DFT results

At the ωB97M-V/SMD//B3LYP-D4 with no outer waters level, [Bi(NH<sub>3</sub>)(OH)(H<sub>2</sub>O)<sub>5</sub>]²⁺ in aqueous solution (distorted pentagonal bipyramidal, singlet) shows an intrinsic atomic orbital charge on Bi of 1.75 e, an intrinsic atomic orbital charge on the ammonia ligand of 0.26 e, a mean intrinsic atomic orbital charge per water ligand of 0.11 e, an intrinsic atomic orbital charge on the hydroxide ligand of -0.54 e and an intrinsic atomic orbital charge on the most positive H of 0.432 e. At the transition-state theory on optB88-vdW//r2SCAN+rVV10 level, the reaction O-[C2H6ClSi]* + MoCl5 → O-MoCl4* + [C2H6ClSi]Cl at a full inhibitor layer of dichlorodimethylsilane (bound by SiMe2Cl2 + H* → SiC2H6Cl* + HCl; 2.8 per nm²), less one molecule per cell, on amorphous SiO2 with 4.1 OH per nm² (1.45 nm² cell, gas at 10 Pa) (remark: not checked against measurements; from a constrained structure, not a true saddle; one patch of a glass that a learned potential made; the slab has a lower form; the true top may be higher; with estimated vibrations) shows a log10 of the rate constant of the reaction from the adsorbed state in s⁻¹ (400 °C) of 2.6.